1. protolytic elimination of CH$_{3}$CHCH$_{2}$ from Pt(CH$_{2}$CHCH$_{2}$)$_{2}$ + HBr to form Pt(CH$_{2}$CHCH$_{2}$)Br in the gas phase: CCSD(T)//ωB97X-D3(BJ) (remark: the same calculation in ωB97M-V missed its lab check on activation energies; its basis overbinds saddles with such heavy atoms, so the barrier is probably too low) enthalpy of activation at 298 K (singlet pathway, from separated reactants) 58.5 kJ/mol
2. gas-phase protolysis WH2Cp2 + CH3C(O)OH → WH(CH3C(O)O)Cp2 + H2: PW6B95-D3(BJ)//ωB97X-D3(BJ) (remark: the same calculation in ωB97M-V missed its lab check on activation energies) enthalpy of activation at 298 K (singlet pathway, from separated reactants) 149.9 kJ/mol
3. gas-phase reaction of RhF$_{6}$ with CH$_{3}$CH(CH$_{3}$)OH to form Rh(CH$_{3}$CH(CH$_{3}$)O)F$_{5}$ by proton transfer and HF elimination: PBE0-D3(BJ)//ωB97X-D3(BJ) (remark: the same calculation in ωB97M-V missed its lab check on activation energies) ΔH‡ for the quartet channel at T = 298 K referenced to the isolated reactants -29.1 kJ/mol
4. the gas-phase addition Mo((CH3)3CN)2(N(CH3)2)2 + CH3OH → Mo((CH3)3CNH)((CH3)3CN)(N(CH3)2)2(CH3O): PW6B95-D3(BJ)//ωB97X-D3(BJ) (remark: not checked against measurements) enthalpy of activation at 298 K (singlet pathway, from separated reactants) 43.2 kJ/mol
5. protolytic elimination of HCl from SiH$_{2}$ClNH$_{2}$ + NH$_{3}$ to form SiH$_{2}$(NH$_{2}$)$_{2}$ in the gas phase: ωB97M-V//ωB97X-D3(BJ) (remark: this method missed its lab check on activation energies; the saddle lies below the separated products) enthalpy of activation at 298 K (singlet pathway, from separated reactants) 33.1 kJ/mol
6. gas-phase addition pathway from WOCl$_{4}$ + HBr to W(OH)BrCl$_{4}$: PBE0-D3(BJ)//ωB97X-D3(BJ) (remark: not checked against measurements) enthalpy of activation at 298 K (singlet pathway, from separated reactants) 73.6 kJ/mol
7. protolytic elimination of HCl from NiCl$_{2}$ + HBr to form NiBrCl in the gas phase: PBE0-D3(BJ)//ωB97X-D3(BJ) (remark: the same calculation in ωB97M-V missed its lab check on activation energies; the saddle lies below the separated products) activation enthalpy at 298 K relative to the separated reactants on the triplet surface -39.2 kJ/mol
8. Co(TMEDA)Cl$_{2}$ + SiH$_{2}$Cl$_{2}$ → CoH(TMEDA)Cl + SiHCl$_{3}$ (ligand exchange, gas phase), tmeda: tetramethylethylenediamine: ωB97M-V//ωB97X-D3(BJ) (remark: not checked against measurements; the saddle lies below the separated products) ΔH‡ for the quartet channel at T = 298 K referenced to the isolated reactants 65.3 kJ/mol
9. the gas-phase silylation Sn(N(CH3)2)4 + Si2H6 → Sn(N(CH3)2)3(SiH3) + SiH3N(CH3)2: r²SCAN-D4//ωB97X-D3(BJ) (remark: not checked against measurements) enthalpy of activation at 298 K (singlet pathway, from separated reactants) 66.9 kJ/mol
10. the gas-phase protolysis MoF6 + CH3CH2OH → Mo(CH3CH2O)F5 + HF: PW6B95-D3(BJ)//ωB97X-D3(BJ) (remark: the same calculation in ωB97M-V missed its lab check on activation energies) enthalpy of activation at 298 K (singlet pathway, from separated reactants) 35.4 kJ/mol
11. the gas-phase protolysis SiH(N(CH3)2)(OH)2 + H2O → Si(N(CH3)2)(OH)3 + H2: ωB97M-V//ωB97X-D3(BJ) (remark: this method missed its lab check on activation energies) enthalpy of activation at 298 K (singlet pathway, from separated reactants) 118.2 kJ/mol
12. protolytic elimination of H$_{2}$ from SiH$_{2}$Cl$_{2}$ + CH$_{3}$CH$_{2}$OH to form SiHCl$_{2}$OCH$_{2}$CH$_{3}$ in the gas phase: PW6B95-D3(BJ)//ωB97X-D3(BJ) (remark: the same calculation in ωB97M-V missed its lab check on activation energies) enthalpy of activation at 298 K (singlet pathway, from separated reactants) 102.1 kJ/mol
13. gas-phase H$_{2}$O activation by Pt(CH$_{2}$CHCH$_{2}$)$_{2}$ through oxidative addition to yield PtH(CH$_{2}$CHCH$_{2}$)$_{2}$(OH): PW6B95-D3(BJ)//ωB97X-D3(BJ) (remark: the same calculation in ωB97M-V missed its lab check on activation energies; part of the path wasn't followed, so the barrier may be higher) enthalpy of activation at 298 K (singlet pathway, from separated reactants) 200.2 kJ/mol
14. the gas-phase protolysis Si(CH3)3(N(CH3)2) + CH3SH → Si(CH3)2(N(CH3)2)(SCH3) + CH4: PW6B95-D3(BJ)//ωB97X-D3(BJ) (remark: the same calculation in ωB97M-V missed its lab check on activation energies) enthalpy of activation at 298 K (singlet pathway, from separated reactants) 191.7 kJ/mol
15. homogeneous gas reaction in which BCl(CH$_{2}$CH$_{3}$)$_{2}$ and Zn(C$_{2}$H$_{5}$)$_{2}$ swap ligands to yield B(CH$_{2}$CH$_{3}$)$_{3}$ and Zn(C$_{2}$H$_{5}$)Cl: PBE0-D3(BJ)//ωB97X-D3(BJ) (remark: not checked against measurements) enthalpy of activation at 298 K (singlet pathway, from separated reactants) 0.8 kJ/mol
16. homogeneous gas reaction in which Ta(CH$_{3}$O)$_{5}$ and Si$_{2}$H$_{6}$ swap ligands to yield TaH(CH$_{3}$O)$_{4}$ and CH$_{3}$OSiH$_{2}$SiH$_{3}$: ωB97M-V//ωB97X-D3(BJ) (remark: not checked against measurements; the saddle lies below the separated products) enthalpy of activation at 298 K (singlet pathway, from separated reactants) 25.3 kJ/mol
17. protolysis reaction CH$_{3}$OH + Si(CH$_{3}$)$_{2}$(N(CH$_{3}$)$_{2}$)(OCH$_{3}$) → CH$_{4}$ + Si(CH$_{3}$)(N(CH$_{3}$)$_{2}$)(OCH$_{3}$)$_{2}$ in the gas phase: r²SCAN-D4//ωB97X-D3(BJ) (remark: the same calculation in ωB97M-V missed its lab check on activation energies) enthalpy of activation at 298 K (singlet pathway, from separated reactants) 151.8 kJ/mol
18. Al(C2H5)Cl2 + HCl → AlCl3 + C2H6 (gas-phase protonolysis): CCSD(T)//ωB97X-D3(BJ) (remark: the same calculation in ωB97M-V missed its lab check on activation energies) enthalpy of activation at 298 K (singlet pathway, from separated reactants) 14.5 kJ/mol
19. gas-phase reaction Zn(C2H5)2 → ZnH(C2H5) + C2H4: ωB97M-V//PBE0-D3(BJ) (remark: this method missed its lab check on main-group barriers) activation enthalpy at 298 K (one step) 187.7 kJ/mol
20. gas-phase ligand exchange AlH(CH3CH(CH3)O)(CH3) + SiH4 → AlH2(CH3CH(CH3)O) + SiH3CH3: ωB97M-V//ωB97X-D3(BJ) (remark: not checked against measurements) enthalpy of activation at 298 K (singlet pathway, from separated reactants) 108.0 kJ/mol
21. gas-phase SiH$_{2}$Cl$_{2}$ oxidative addition at (acac)Ir(COD) forming (acac)IrH(SiHCl$_{2}$)(COD), acac: acetylacetonate, cod: 1,5-cyclooctadiene: PBE0-D3(BJ)//ωB97X-D3(BJ) (remark: the same calculation in ωB97M-V missed its lab check on activation energies) enthalpy of activation at 298 K (singlet pathway, from separated reactants) -2.3 kJ/mol
22. the gas-phase ligand exchange Ir(CH2CHCH2)(CO)3 + SiH3N(CH3)2 → Ir(N(CH3)2)(CO)3 + SiH3CH2CHCH2: PW6B95-D3(BJ)//ωB97X-D3(BJ) (remark: not checked against measurements; a far lower saddle may exist) enthalpy of activation at 298 K (singlet pathway, from separated reactants) 112.4 kJ/mol
23. gas-phase oxidative addition Ru(CH3)Cp(CO) + CH3OH → RuH(CH3O)(CH3)Cp(CO): ωB97M-V//ωB97X-D3(BJ) (remark: this method missed its lab check on activation energies) enthalpy of activation at 298 K (singlet pathway, from separated reactants) 36.5 kJ/mol